Relaxed structures from a DFT study of these cases:
- an O vacancy with added N near the interface of amorphous SiO2 on β-Ga2O3(-201)
- an O vacancy near the interface of amorphous SiO2 on β-Ga2O3(-201)

They can include metastable forms and reference structures, such as a clean host or a free molecule. Learned potentials proposed many of the starting structures, and made any amorphous part.

A periodic cell (Ga60O156Si33), relaxed in r2SCAN:
249
Lattice="10.5862 0 0 0.3246 10.5813 0 0 0 27.0751" pbc="T T T"
Ga 8 0.598 0.375
Ga 4.095 6.85 0.385
Ga 10.281 2.889 0.626
Ga 1.777 4.763 0.689
O 9.793 1.107 0.816
O 3.526 5.161 0.868
O 5.839 7.182 0.914
O 8.056 9.394 0.869
O 8.982 6.533 1.004
O 1.434 3.035 1.128
O 2.057 0.347 1.225
O 10.764 8.899 1.236
Ga 6.386 8.851 1.331
O 6.94 1.645 1.393
O 6.306 4.474 1.442
O 3.019 8.021 1.396
O 4.116 2.376 1.468
O 9.074 3.865 1.531
O 5.13 10.115 1.495
O 0.838 5.995 1.651
Ga 4.574 4.08 2.216
Ga 9.047 8.469 2.25
Ga 0.166 0.086 2.269
Ga 5.32 1.21 2.327
Ga 7.455 3.237 2.284
Ga 6.604 6.1 2.317
Ga 2.482 2.097 2.414
Ga 1.46 7.553 2.439
Ga 3.532 9.614 2.423
Ga 9.704 5.46 2.5
O 7.231 7.998 2.964
O 9.535 10.059 3.235
O 0.798 1.525 3.31
O 1.712 9.319 3.321
O 5.794 2.867 3.434
O 2.997 3.67 3.406
O 7.979 5.313 3.423
O 5.096 5.674 3.369
O 10.067 7.292 3.382
O 3.498 0.737 3.454
O 6.38 0.086 3.604
O 8.546 2.275 3.619
O 4.567 8.531 3.65
O 0.143 4.375 3.693
O 2.333 6.523 3.761
Ga 8.044 0.605 4.149
Ga 10.235 2.683 4.191
Ga 1.849 4.811 4.218
Ga 4.058 6.869 4.238
Ga 6.224 9.032 4.251
Ga 5.608 3.071 5.243
Ga 1.554 9.423 5.215
Ga 3.424 0.924 5.302
Ga 7.797 5.219 5.272
Ga 9.943 7.324 5.258
O 5.11 1.396 5.848
O 7.299 3.546 5.828
O 1.043 7.76 5.817
O 3.233 9.821 5.835
O 9.489 5.649 5.86
O 8.727 8.528 5.925
O 0.068 0.041 5.979
O 7.907 0.713 6.019
O 2.252 2.132 6.048
O 4.442 4.25 6.029
O 6.599 6.427 5.965
O 10.097 2.807 6.053
O 1.673 4.907 6.076
O 3.861 7.026 6.073
O 6.028 9.164 6.065
Ga 5.077 5.787 7.038
Ga 2.084 6.662 7.04
Ga 9.406 10.034 7
Ga 6.115 0.349 7.098
Ga 0.705 1.557 7.076
Ga 8.319 2.457 7.054
Ga 2.893 3.655 7.066
Ga 10.512 4.544 7.104
Ga 7.22 7.929 7.068
Ga 4.253 8.788 7.109
O 3.286 5.398 8.04
O 9.525 1.192 8.054
O 6.79 1.866 8.115
O 1.083 3.303 8.147
O 8.944 3.965 8.121
O 0.568 6.077 8.14
O 5.466 7.531 8.059
O 2.708 8.158 8.101
O 7.638 9.673 8.053
O 4.875 10.35 8.095
O 8.287 6.838 8.22
O 10.45 8.924 8.173
O 1.732 0.464 8.296
O 3.915 2.61 8.316
O 6.11 4.725 8.256
Ga 9.954 7.284 8.83
Ga 1.536 9.368 8.819
Ga 3.401 0.945 8.949
Ga 5.608 3.059 8.875
Ga 7.787 5.184 8.866
Ga 9.445 1.2 9.905
Ga 3.136 5.455 9.853
Ga 5.277 7.63 9.927
Ga 7.47 9.778 9.936
Ga 0.862 3.422 10.045
O 9.234 10.094 10.321
O 4.799 5.934 10.442
O 6.984 8.075 10.387
O 0.516 1.683 10.522
O 2.581 3.857 10.557
O 4.182 8.897 10.621
O 1.331 9.28 10.645
O 5.59 3.157 10.726
O 7.629 5.339 10.693
O 9.835 7.277 10.691
O 6.032 0.32 10.843
O 3.278 1.142 10.776
O 10.221 4.487 10.956
O 2.114 6.544 10.986
O 8.414 2.088 11.202
Ga 10.241 9.102 11.631
Ga 5.874 4.863 11.712
Ga 0.318 6.084 11.729
Ga 7.921 7.038 11.662
Ga 2.687 8.411 11.719
Ga 1.523 0.735 11.925
Ga 6.567 1.838 11.884
Ga 3.585 2.786 11.905
Ga 4.722 10.367 11.895
Ga 8.516 4.037 12.158
O 8.617 8.652 12.459
O 10.432 0.113 12.612
O 6.328 6.448 12.64
O 2.977 10.035 12.643
O 4.234 4.399 12.679
Ga 2.988 5.71 12.718
O 4.857 1.589 12.768
O 0.714 7.852 12.848
Ga 9.174 1.355 12.938
O 1.988 2.324 12.869
O 1.296 5.128 13.024
O 3.619 7.353 12.987
O 8.942 5.987 13.07
O 5.702 9.313 13.149
O 7.528 0.737 13.419
O 9.735 3.011 13.445
Ga 7.459 9.517 13.57
Ga 5.34 7.587 13.736
Ga 0.894 3.483 13.789
O 4.813 1.748 14.238
Si 8.487 6.659 14.542
Si 0.67 7.893 14.492
O 7.383 7.856 14.587
O 0.993 9.411 14.958
O 1.737 6.839 15.074
O 9.837 7.371 15.1
O 4.797 7.276 15.427
O 1 4.134 15.487
O 7.992 5.392 15.528
O 9.34 0.442 15.655
O 7.752 2.668 15.802
Si 1.632 5.515 16.01
Si 0.6 10.495 16.075
Si 7.279 4.142 16.231
O 1.225 1.23 16.253
O 5.692 4.247 16.32
O 3.203 5.275 16.302
Si 8.166 1.23 16.456
O 3.419 2.78 16.722
Si 4.795 8.057 16.78
O 6.896 0.338 16.903
Si 4.177 4.177 16.926
O 3.853 9.403 16.886
O 6.328 8.492 17.186
O 0.745 5.978 17.285
Si 2.136 2.035 17.354
O 0.604 9.673 17.454
O 8.915 1.667 17.835
O 7.856 4.157 17.969
O 4.193 7.185 18.039
Si 6.719 9.809 18.011
O 1.25 2.999 18.336
O 2.829 0.998 18.363
Si 3.761 10.102 18.354
O 4.365 4.567 18.512
O 9.078 6.335 18.694
Si 10.721 6.315 18.712
O 6.392 6.237 18.848
O 5.34 10.198 18.834
Si 8.382 2.748 18.865
Si 4.769 6.06 19.013
Si 0.996 9.258 18.959
O 7.97 9.543 19.027
Si 7.775 5.519 19.084
O 2.593 9.342 19.229
O 0.594 7.734 19.259
O 7.002 2.305 19.563
Si 0.617 3.567 19.712
O 0.63 5.178 19.737
O 9.628 3.126 19.78
O 10.549 10.169 19.845
Si 8.996 9.855 20.251
O 7.763 4.858 20.534
O 4.279 6.284 20.524
O 8.093 0.549 21.048
Si 6.888 1.605 21.049
O 1.313 3.117 21.078
O 5.447 0.925 21.259
O 9.075 8.624 21.302
O 3.276 10.344 21.719
Si 7.206 4.385 22.003
Si 4.327 5.71 22.042
O 7.246 2.772 22.106
Si 4.096 0.872 22.157
O 3.498 2.356 22.161
O 5.658 4.791 22.158
Si 2.288 3.394 22.342
O 2.973 4.86 22.338
O 0.862 8.846 22.543
Si 9.799 8.726 22.758
Si 2.143 9.832 22.828
O 8.211 5.043 23.061
O 4.475 6.93 23.075
O 1.17 0.637 23.314
O 9.246 10.086 23.462
O 9.283 7.422 23.569
O 4.551 0.553 23.673
O 1.44 3.148 23.726
O 3.064 9.245 24.015
Si 8.255 6.276 24.119
O 6.727 6.69 24.342
Si 0.891 1.775 24.405
Si 5.219 7.238 24.501
O 9.894 1.657 24.735
O 5.516 8.826 24.737
Si 4.392 9.956 24.656
Si 8.982 0.283 24.88
O 8.777 5.761 25.537
O 7.664 0.737 25.657
O 4.264 6.715 25.666
O 1.62 1.476 25.834
O 9.939 9.712 25.853
O 4.056 10.572 26.111
O 0.241 7.245 26.264
O 1.806 9.407 26.315
Si 2.233 0.212 26.671
O 0.161 4.63 26.679
Si 9.818 6.035 26.728
Si 0.374 8.794 26.663
